{"formula": "monoclinic RbNaFe₂Cl₈", "sg": "C2/m, No. 12", "xc": "r²SCAN+U+rVV10", "4p orbital population per Rb atom (occupied states)": 6.0, "barycentre of the filled part of the Rb 4p band referenced to the valence band edge E_v [eV]": -8.57, "3d orbital population per Fe atom (occupied states)": 5.8, "barycentre of the filled part of the Fe 3d band referenced to the valence band edge E_v [eV]": -5.17, "3p orbital population per Cl atom (occupied states)": 5.6, "barycentre of the filled part of the Cl 3p band referenced to the valence band edge E_v [eV]": -1.31}
{"formula": "tetragonal MnFe₂F₆", "sg": "P4₂/mnm, No. 136", "xc": "r²SCAN+U", "3d orbital population per Mn atom (occupied states)": 5.1, "barycentre of the filled part of the Mn 3d band referenced to the valence band edge E_v [eV]": -2.60, "3d orbital population per Fe atom (occupied states)": 6.1, "barycentre of the filled part of the Fe 3d band referenced to the valence band edge E_v [eV]": -3.29, "2p orbital population per F atom (occupied states)": 5.7, "barycentre of the filled part of the F 2p band referenced to the valence band edge E_v [eV]": -5.43}
{"formula": "tetragonal gallium(III) phosphide (GaP)", "sg": "P4₂/mnm, No. 136", "xc": "r2SCAN", "B/G ratio": 1.96, "v_l [km s⁻¹]": 5.84, "shear wave velocity [km s⁻¹]": 3.22, "mean sound velocity v_m [km s⁻¹]": 3.59, "Debye temperature θ_D [K]": 385, "κ_L,min [W m⁻¹ K⁻¹]": 0.89, "experiment": "GaP (F-43m): longitudinal speed of sound 6.32 km/s (298 K), transverse speed of sound 3.75 km/s; GaP (cubic, F-43m): Debye temperature 445 K (300 K)"}
{"formula": "hexagonal LaMnAl₁₁O₁₉", "sg": "P6₃mc, No. 186", "xc": "r²SCAN+U shifted to the HSE06 gap", "ordinary-ray index of refraction at a wavelength of 589 nm": 1.76, "index of refraction along c at a wavelength of 589 nm": 1.75}
{"formula": "orthorhombic TaNb₆Ru₅", "sg": "Cmmm, No. 65", "xc": "r2SCAN", "first-neighbor distance r(Nb–Ru) [Å]": 2.73, "first-neighbor distance r(Ta–Nb) [Å]": 2.74}
{"formula": "Rh2NiGe", "sg": "Fmmm", "xc": "r2SCAN", "mean atomic volume [Å³ per atom]": 13.0}
{"formula": "orthorhombic LaCu₇Zn₅", "sg": "Imm2, No. 44", "xc": "r2SCAN", "d_NN(Zn–Zn) [Å]": 2.40, "d_NN(Cu–Cu) [Å]": 2.46, "first-neighbor distance r(Cu–Zn) [Å]": 2.49, "first-neighbor distance r(La–Cu) [Å]": 3.12}
{"formula": "monoclinic La₂RhAg", "sg": "P2₁/m, No. 11", "xc": "r2SCAN", "La-5d N(E_F) per eV per La atom": 0.91, "La-4f N(E_F) per eV per La atom": 0.077, "Rh-4d N(E_F) per eV per Rh atom": 0.19, "Ag-4d N(E_F) per eV per Ag atom": 0.030}
{"formula": "cubic PtSnSe", "sg": "P2₁3, No. 198", "xc": "r2SCAN", "mean atomic volume [Å³ per atom]": 21.0}
{"formula": "orthorhombic Cs₂FeCrS₄", "sg": "Fddd, No. 70", "xc": "r²SCAN+rVV10", "conduction-band density-of-states effective mass [m₀]": 3.1, "300 K effective density of conduction-band states N_C [cm⁻³]": 1.4e+20, "ΔE to next CB (same spin) [eV]": 0.06, "m_h* [m₀]": 3.6, "hole DOS effective mass [m₀]": 7.9, "effective density of states for holes at T = 300 K [cm⁻³]": 5.6e+20}
{"formula": "cubic La₄O₃N", "sg": "Pm3̄m, No. 221", "xc": "r2SCAN", "optical dielectric constant (real part, 633 nm)": -3.6, "imaginary part of the dielectric constant at a wavelength of 633 nm": 1.5}
{"formula": "tetragonal Sc₃Ir₂Pd", "sg": "P4/mmm, No. 123", "xc": "r2SCAN", "Sc-3d N(E_F) per eV per Sc atom": 0.28, "Ir-5d N(E_F) per eV per Ir atom": 0.20, "Pd-4d N(E_F) per eV per Pd atom": 0.17}
{"formula": "cubic NaRa₂ReO₆", "sg": "Fm3̄m, No. 225", "xc": "r²SCAN + spin-orbit coupling", "VB spin splitting [meV]": 0.00, "k-linear spin-splitting coefficient of the valence band [eV Å]": 0.00, "spin splitting of the conduction band [meV]": 0.00, "conduction band spin splitting parameter α_c [eV Å]": 0.00}
{"formula": "trigonal Sc₂MgCu₃", "sg": "P3̄m1, No. 164", "xc": "r2SCAN", "Sc-3d N(E_F) per eV per Sc atom": 1.00, "Cu-3d N(E_F) per eV per Cu atom": 0.099}
{"formula": "tetragonal SCBO (SrCu₂(BO₃)₂)", "sg": "I4̄2m, No. 121", "xc": "r²SCAN shifted to the HSE06 gap", "static refractive index n(0)": 1.73, "high-frequency dielectric constant ε_∞": 3.01, "index of refraction at 589 nm": 1.77, "birefringence in the long-wavelength limit": 0.201, "birefringence at 589 nm": 0.230, "reciprocal dispersive power": 30}
{"formula": "monoclinic Li₂In₂Te₃Se", "sg": "C2, No. 5", "xc": "r²SCAN+rVV10", "magnitude of e²qQ/h at the In site [MHz]": 21.5, "highest In NQR frequency [MHz]": 3.56, "zz component of the Se electric-field-gradient tensor in its principal axis system [×10²¹ V/m²]": -22.6, "(V_xx − V_yy)/V_zz at the Se site": 0.74}
{"formula": "monoclinic KCuTiSe₃", "sg": "P2₁/m, No. 11", "xc": "r2SCAN", "electron effective mass along the b axis [m₀]": 0.48, "effective electron mass at 9° to the a* axis [m₀]": 3.0, "effective electron mass at 9° to the c direction [m₀]": 7.3}
{"formula": "orthorhombic Ba₂MgAs₂", "sg": "Ibam, No. 72", "xc": "HSE06", "theoretical smallest direct band-gap energy E_g,dir [eV]": 1.24, "theoretical E_g (with SOC) [eV]": 1.24}
{"formula": "tetragonal HfMn₃Pt₁₂", "sg": "P4/mmm, No. 123", "xc": "r2SCAN", "density of states at the Fermi energy [per eV per atom]": 0.69}
{"formula": "tetragonal PbCd₂F₈", "sg": "I4̄2m, No. 121", "xc": "r2SCAN", "mean atomic volume [Å³ per atom]": 13.8}
{"formula": "tetragonal ordered Hf₀.₅Zr₂.₅Zn₂", "sg": "P4/mmm, No. 123", "xc": "r2SCAN", "mean imaginary part of the interband dielectric function from 800 to 2500 nm": 36}
{"formula": "orthorhombic ZnSnSbP", "sg": "I2₁2₁2₁, No. 24", "xc": "r²SCAN+rVV10", "splitting of the top two valence bands [eV]": 0.04}
{"formula": "orthorhombic LiHgSBr", "sg": "Pmma, No. 51", "xc": "r²SCAN+rVV10", "electron mass parallel to the c-axis [m₀]": 0.32, "effective electron mass in the a direction [m₀]": 0.39, "electron effective mass along the b axis [m₀]": 0.60}
{"formula": "monoclinic BiBr₂Cl", "sg": "C2/m, No. 12", "xc": "r²SCAN+rVV10", "first-neighbor distance r(Bi–Cl) [Å]": 2.74, "first-neighbor distance r(Bi–Br) [Å]": 2.86}